First-principles data

Task: estimate the RPBE//rev-vdW-DF2 result for the decomposition of surface-bound HCHO to surface-bound CH2 and O on Mo(110) with 6.2 coadsorbed Br atoms per nm² (1.12 nm² of surface per periodic cell) (remark: not checked against measurements).
Answer: ΔEr (each adsorbed species calculated separately) -1.81 eV

Q: What does r²SCAN give for the V_Se–V_Zn pair in zinc blende ZnSe (space group #216) (q = 0)?
A: The Se Bader charge averaged over 3 atoms located 2.9 Å from the center of the defect is -0.74 e, the Zn Bader charge averaged over 3 atoms located 3.6 Å from the center of the defect is 0.77 e, the Zn Bader charge averaged over 6 atoms located 4.1 Å from the center of the defect is 0.79 e, the Zn Bader charge averaged over 3 atoms located 4.9 Å from the center of the defect is 0.79 e and the Bader charge on a single Se atom at 5.1 Å from the defect centre is -0.80 e.